r2SCAN meta-GGA predicts that La4Zn3Si5 (P-6m2) has a real part ε_1 of the complex permittivity for 633 nm light of 2.4 and an absorptive part ε_2 of the complex permittivity for 633 nm light of 19.
r2SCAN meta-GGA gives Nb2 Ni2 Sn1 (Cmmm, no. 65) a real part ε_1 of the complex permittivity for 633 nm light of 6.2 and an absorptive part ε_2 of the complex permittivity for 633 nm light of 27.
r2SCAN meta-GGA predicts that Ga2 La1 Mg1 (Pnma, no. 62) has a real part ε_1 of the complex permittivity for 633 nm light of 4.6 and an absorptive part ε_2 of the complex permittivity for 633 nm light of 21.
r2SCAN meta-GGA predicts that HfZr2Sn2 (P4/mbm) has a real part ε_1 of the complex permittivity for 633 nm light of 4.1 and an absorptive part ε_2 of the complex permittivity for 633 nm light of 19.
r2SCAN meta-GGA gives LaMn2Si2 (I4/mmm) a real part ε_1 of the complex permittivity for 633 nm light of 14 and an absorptive part ε_2 of the complex permittivity for 633 nm light of 20.
r2SCAN meta-GGA predicts that W2Ru5GaB2 (P4/mbm) has a real part ε_1 of the complex permittivity for 633 nm light of 10 and an absorptive part ε_2 of the complex permittivity for 633 nm light of 28.
r2SCAN meta-GGA gives Au2 Sn1 Zn1 (Pmmn, no. 59) a real part ε_1 of the complex permittivity for 633 nm light of -6.3 and an absorptive part ε_2 of the complex permittivity for 633 nm light of 20.
r2SCAN meta-GGA gives Co2 V2 Zn1 (P4/mbm, no. 127) a real part ε_1 of the complex permittivity for 633 nm light of 1.4 and an absorptive part ε_2 of the complex permittivity for 633 nm light of 36.
r2SCAN meta-GGA gives Al1 Ga1 Pd14 (P4/mmm, no. 123) a real part ε_1 of the complex permittivity for 633 nm light of -14 and an absorptive part ε_2 of the complex permittivity for 633 nm light of 20.
r2SCAN meta-GGA gives YScGeSe (R3m) a real part ε_1 of the complex permittivity for 633 nm light of 4.8 and an absorptive part ε_2 of the complex permittivity for 633 nm light of 12.
r2SCAN+rVV10 predicts that Eu2CdAs2 (Cmc21) has a real part ε_1 of the complex permittivity for 633 nm light of 11 and an absorptive part ε_2 of the complex permittivity for 633 nm light of 4.9.
r2SCAN meta-GGA gives Ba1 F1 P1 Rh1 (P4/nmm, no. 129) a real part ε_1 of the complex permittivity for 633 nm light of 9.1 and an absorptive part ε_2 of the complex permittivity for 633 nm light of 4.1.
r2SCAN meta-GGA gives As2 Sc1 Zr1 (R-3m, no. 166) a real part ε_1 of the complex permittivity for 633 nm light of 7.0 and an absorptive part ε_2 of the complex permittivity for 633 nm light of 9.2.
r2SCAN meta-GGA predicts that NiIr3Ga4 (I4/mmm) has a real part ε_1 of the complex permittivity for 633 nm light of -1.0 and an absorptive part ε_2 of the complex permittivity for 633 nm light of 17.
r2SCAN meta-GGA gives Ag1 Au2 Ni1 (P4/mmm, no. 123) a real part ε_1 of the complex permittivity for 633 nm light of -10 and an absorptive part ε_2 of the complex permittivity for 633 nm light of 17.
r2SCAN meta-GGA gives Al9 Mg3 Pd2 (Immm, no. 71) a real part ε_1 of the complex permittivity for 633 nm light of -12 and an absorptive part ε_2 of the complex permittivity for 633 nm light of 39.